silicon in Fd-3m, brittle cleavage along a (111) sheet of C solutes occupying Si lattice sites, C areal density 1.95 nm⁻², i.e. 1 per 4 in-plane primitive cells, uncharged cell, interlayer spacing 2.36 Å at the cut by r2SCAN+rVV10 on r2SCAN geometries (remark: not checked against measurements; may be of another magnetic state) → W_sep(with C) − W_sep(pure) per C atom for rigid cleavage 0.26 eV, critical stress σc for rigid cleavage, estimated at the r²SCAN peak-stress opening 24.1 GPa, relative change in maximum cleavage stress with respect to the pristine crystal, estimated at the separation where the r²SCAN traction peaks 6.0 %
aluminum in Fm-3m, cleavage fracture along a (111) sheet of C_i defects, C areal density 3.63 nm⁻², i.e. 1 per 4 in-plane primitive cells, uncharged cell, interlayer spacing 2.30 Å at the cut by PBEsol on rescaled r2SCAN geometries (remark: not checked against measurements) → W_sep(with C) − W_sep(pure) per C atom for rigid cleavage 0.77 eV, critical stress σc for rigid cleavage, estimated at the r²SCAN peak-stress opening 15.2 GPa, relative change in maximum cleavage stress with respect to the pristine crystal, estimated at the separation where the r²SCAN traction peaks 25.0 %